formula & space group & system & functional & remark & result \\
\hline
Ge(111):H with one H on every top-layer Ge atom, plus 3.2 adsorbed H per nm² & - & 1.25 nm² supercell & RPBE//r2SCAN+rVV10 & a rebuilt layer, which a real surface needn't reach; r2SCAN+rVV10 missed its lab check on level shifts & change in the vacuum level from the unmodified surface, with potentials aligned deep in the slab -0.01 eV \\
HfSiO4 & I41/amd & Al on Si's site next to La on Hf's site, charge -1, spin 1/2, about C1 symmetry, nucleus: Si with 4 O at 1.62 to 1.64 Å, 2.95 Å from the atom with the most spin & DD-PBE0 on HSE06 geometries & - & site spin magnetisation (Voronoi-cell integration) -0.002 electrons \\
bare Ni(111) & - & ordered monolayer of the sulfonic acid C6H6O3S (R-SO3H → RSO3* + ½ H2, R = phenyl), 3.85 molecules per nm², 2 per cell & rev-vdW-DF2 & this kind of calculation missed its lab check; such changes were mostly too negative & work function shift ΔΦ on coating -1.78 eV \\
4H-SiC & P6$_{3}$mc, #186 & $\mathrm{Al_{Si}}$-$\mathrm{Al_{Si}}$ associate, at two h-type Si lattice sites, spin moment 1 μB in the -1 charge state and 0 μB in the -2 charge state & r2SCAN & the pair isn't bound at some charges; such values missed their lab check & lattice relaxation energy in charge state -1, starting from the relaxed structure of charge state -2 0.17 eV; Huang–Rhys factor S for relaxation in charge state -1 from the geometry of charge state -2 2.3; effective phonon energy ħΩ in charge state -1, along the -1/-2 configuration coordinate 53 meV; lattice relaxation energy in charge state -2, starting from the relaxed structure of charge state -1 0.23 eV; Huang–Rhys factor S for relaxation in charge state -2 from the geometry of charge state -1 2.8; effective phonon energy ħΩ in charge state -2, along the -1/-2 configuration coordinate 66 meV \\
a single W adatom on Ta(110) with Pt in a quarter of its top layer & - & - & transition-state theory on PBEsol with r2SCAN+rVV10's prefactor & not checked against measurements; the added element's arrangement is assumed & Γ$_{hop}$ per path in the easiest direction at 25 °C 2.3e-16 s⁻¹; Γ$_{hop}$ per path in the easiest direction at 100 °C 1.1e-10 s⁻¹; Γ$_{hop}$ per path in the easiest direction at 250 °C 0.00033 s⁻¹; Γ$_{hop}$ per path in the easiest direction at 400 °C 1.3 s⁻¹ \\
monoclinic HfO2 & P21/c & Ta on Hf's site next to interstitial N, charge -3, spin 1/2, about C1 symmetry, nucleus: Hf with 7 O at 2.03 to 2.60 Å and 1 N at 2.23 Å, 3.42 Å from the atom with the most spin & DD-PBE0 on HSE06 geometries & - & site spin magnetisation (Voronoi-cell integration) 0.020 electrons \\
near-interfacial V_O in an amorphous Hf$_{0.5}$Zr$_{0.5}$O$_{2}$/SiO$_{2}$ bilayer, both layers amorphous & - & 1.2 Å into the amorphous Hf0.5Zr0.5O2 from interface 1, total charge 0, reaction: the O vacancy + H2 → 2 H on its cations & r2SCAN+rVV10 & one path at one site in one model; the H2 is bound to the site; not checked against measurements & saddle-point energy relative to the neutral site and H$_{2}$ at infinite separation 0.49 eV; energy change from the isolated neutral site and gaseous H$_{2}$ to the final state -1.39 eV \\
missing Si atom close to the SiO$_{2}$/Si(111) heterointerface & - & site with 4 bonded Si neighbours, 3.8 Å into Si from interface 2 & r2SCAN & one site in one model; one charge is only metastable; a nearby site is lower; a lower state of another sort isn't counted; the same calculation in HSE06 missed its lab check & -1/-2 CTL with respect to the VBM of Si 0.90 eV \\
amorphous indium gallium zinc oxide with an atomic ratio of In:Ga:Zn = 3:1:1 & - & H atom (neighbours Ga at 1.58 Å (which has 3 O), In at 2.23 Å (4 O); nearest O at 2.29 and 2.47 Å) at an O vacancy with one H 3.0 Å away (charge 0; as H on metal; the missing O was bonded to 2 In, 1 Ga and 1 Zn; the metals nearest to the vacant site are In at 2.0 Å, In at 2.1 Å, In at 2.5 Å, Zn at 2.6 Å and Ga at 3.2 Å) & r2SCAN & a learned potential made the glass; this form is never the stable one in HSE06 & N$_{s}$↑ − N$_{s}$↓ in the atom's PAW sphere 0.013 electrons \\
hexafluorobutadiene adsorbed on α-cristobalite SiO2(101) with 4.9 F per nm² & - & undissociated, 0.61 molecules/nm² & r2SCAN+rVV10 & not checked against measurements & adsorption energy (negative if bound) -0.48 eV \\
HfZrO4 & Pc & Sr on Hf's site next to Ta on Hf's site, polar orthorhombic phase, Hf and Zr in alternate (001) planes, charge 0, spin 1/2, about C1 symmetry & HSE06 & this charge is never the stable one & combined contribution of all hafnium atoms to the net spin magnetisation -0.02 electrons; combined contribution of all oxygen atoms to the net spin magnetisation 1.00 electrons; combined contribution of all strontium atoms to the net spin magnetisation 0.02 electrons; combined contribution of all tantalum atoms to the net spin magnetisation 0.00 electrons; combined contribution of all zirconium atoms to the net spin magnetisation -0.01 electrons \\
silicon (100) surface in the 2×1 reconstruction with one fluorine atom bonded to each dimer atom & - & C atom (in C2H5O; bonded to 3 H and C) of reacted Si(OEt)4 (split into C6H15FO3Si (with F from the slab, with no bond to the surface) and C2H5O (on Si)), 0.85 nm⁻² coverage & HSE06 ΔSCF on r2SCAN+rVV10 geometries & not checked against measurements; other products may be lower & C 1s BE shift relative to C bonded to 3 H and C in isolated gas-phase Si(OEt)4 -0.35 eV \\
GaN(0001) with every outermost Ga singly capped (OH:H$_{2}$O = 3:1) & - & etch step *Ga + *OH + HF(g) + NH3(g) → *Ga-F + H2O(g) + NH3(g) (HF turning OH into H2O, with NH3 as the proton's relay), 1.05 nm² supercell & r2SCAN+rVV10 & the polar slab has an unscreened field; the surface is metastable, as it has a lower form & Ga-F separation in the product between the intended bonding partners 3.45 Å \\
PtSi & Pnma, #62 & MnP prototype, b < a < c setting, pure shear stress on (101) along [010], other strains free to relax & PBEsol & in r2SCAN the structure is unstable, or nearly so, even before it's strained & τ$_{true}$ at shear strain γ = 17.5% 7.91 GPa; τ$_{true}$ at shear strain γ = 19.2% 7.82 GPa; τ$_{true}$ at shear strain γ = 21% 4.29 GPa \\
reaction of the SiO$_{2}$ model cluster Si(OH)F$_{2}$-OSiH$_{3}$ with two molecules of HF in water that breaks the Si–O bond & - & microsolvated by 3 additional H2O, c(preassociated etchant) = 1 mol/L, associative path & ωB97M-V/SMD//B3LYP-D4 & this method missed its lab check & E$_{el}$(reactant complex) − E$_{el}$(separated reactants) -34.3 kJ mol⁻¹ \\
w-AlN with 25% of the cation sites occupied by Mg and 25% by Zr (dopants in fully substituted c-axis columns) & - & stress: 0, cell: Al$_{24}$Mg$_{12}$Zr$_{12}$N$_{48}$, polarization switching: homogeneous, path: via layered hexagonal & r2SCAN+rVV10 & - & mean anion displacement relative to the cations 0.941 Å; mean effective charge of an anion over its switching displacement -2.95 e \\
reaction Ru(EtCp)(dmpd)* → Ru(CH3C(CH)CHC(CH2)CH3)(EtCp)* + H* on Ru(10-15) precovered with 1.2 (EtCp) per nm² & - & 1.69 nm² cell, dmpd: 2,4-dimethylpentadienyl & harmonic transition-state theory on optB88-vdW//rev-vdW-DF2 & the same calculation in rev-vdW-DF2 missed its lab check on clean surfaces' barriers; may be too fast, as any rise to the separated fragments isn't counted & log₁₀ of the forward rate constant k$_{f}$ (s⁻¹) at 200 °C 9.7; log₁₀ of the forward rate constant k$_{f}$ (s⁻¹) at 300 °C 10.2; log₁₀ of the forward rate constant k$_{f}$ (s⁻¹) at 400 °C 10.6; log10 of the unblocked reaction probability per gas-surface encounter at 300 °C (no blocking by the layer) 0.0 \\
alpha-Al$_{2}$O$_{3}$ & R$\bar{3}$c, #167 & $\mathrm{Pt_{i}}$ center, charge -1, spin 1/2, about C1 symmetry, nucleus: Pt with 3 O at 2.15 to 2.24 Å and 4 Al at 2.29 to 2.31 Å, part of the defect and with the most spin & HSE06 & this charge is never the stable one & site spin magnetisation (Voronoi-cell integration) 0.222 electrons; N$_{s}$↑ − N$_{s}$↓ in the atom's PAW sphere 0.157 electrons; integrated p spin density inside the atomic PAW sphere -0.001 electrons; d-orbital spin population in the atom's PAW sphere 0.006 electrons \\
structurally reorganized variant of NH$_{2}$- and NH-bearing amorphous Si$_{3}$N$_{4}$ & - & one impact of a neutral 25 eV H atom, incident along the normal, aimed at a point 0.1 Å from the highest Si atom, on a line that passes 0.60 Å from H 0.7 Å above the top and 0.66 Å from N at the top, slab at 0 K, at the moment of the greatest force on the projectile & r2SCAN molecular dynamics & one trajectory, not a mean; a learned potential made the glass & force acting on the projectile 74.7 eV/Å; separation between the projectile and its nearest Si neighbour 0.77 Å; signed depth of the projectile from the uppermost host atom (positive downward) 2.12 Å; E$_{k}$(projectile) 3.79 eV \\
Mo2N & I41/amd & Ge on N's site & RPBE on r2SCAN geometries & not checked against measurements; the host's order may not be its lowest; the perfect host can distort, which makes this less sure & Ge impurity formation energy, referenced to bulk Ge and N$_{2}$ 4.05 eV \\
free-standing ZrO$_{2}$ slab (parent phase: polar orthorhombic Pca21, orientation: (001), cation layers: 3) & - & polar along c, 1×2 lateral cell, O²⁻ excess on the positive face and equal deficit on the negative face, each 1 per 53 Å² & r2SCAN on r2SCAN+rVV10 geometries & not checked against measurements; the bare film is only metastable; it may have no barrier to the lower form; only metastable & E(film with charges on its faces) − E(bare film), per charge pair -2.037 eV \\
bare Rh(111) surface & - & band of the C-C stretch of CH bonded to two C and Rh (mixed with the bend of CH bonded to two C and Rh; skeletal bend at CH bonded to two C and Rh; the 3rd highest in wavenumber of 3 such; one mode per cell) at the reacting site after the step RuCp2 → Ru(C5H5)* + C5H5*, 1.0 nm² surface cell & r2SCAN+rVV10 & such values missed their lab check in r2SCAN+rVV10; the product may have lower forms & harmonic frequency ω 931 cm⁻¹; ω$_{harm}$ (D in place of H) 731 cm⁻¹ \\
pristine Ir(111) & - & C atom (bonded to 3 H and C) of intact adsorbed (1,5-cyclooctadiene)(ethylcyclopentadienyl)iridium, 0.63 nm⁻² coverage & RPBE ΔSCF on r2SCAN+rVV10 geometries & its lab check passed, but had no case like this; partly dissociated, with a bond stretched by over 18%; a charge-transfer final state, so the main line may lie higher & C 1s core-level binding energy (CLBE, Fermi-level reference, aligned to one measured peak) 284.70 eV \\
reaction Zr(MeCp)2* → Zr(cyclo[C(CH2)CHCHCHCH])(MeCp)* + H* on Al-terminated D023-ZrAl3(110) & - & - & optB88-vdW//rev-vdW-DF2 & this method puts whole depositions too far uphill & energy change of the surface reaction, each species adsorbed on its own 0.44 eV \\